DFT results

| formula | theory | remark | result |
|---|---|---|---|
| a-Mg2Y2O5 on a 4H-SiC substrate | r2SCAN with hybrid band edges | a learned potential made the glass; this method failed a lab check: barrier for electrons | barrier height for electrons going from 4H-SiC to Mg2Y2O5 0.006 eV |
| Ba2CaWO6(112) with a XeF4(10-2) overlayer | r2SCAN+rVV10 | - | separation work 2.14 J m-2; minimum interfacial distance 1.91 angstrom; potential step due to the interface dipole 2.39 eV |
| Gd2Ti2O7(100) with a TiGa3(112) overlayer | r2SCAN+rVV10 | - | minimum interfacial distance 1.84 angstrom; potential step due to the interface dipole 0.27 eV |
| CdP2(100) with a CuAl2(211) overlayer | r2SCAN+rVV10 | this method failed a lab check: work of separation | separation work 1.14 J m-2 |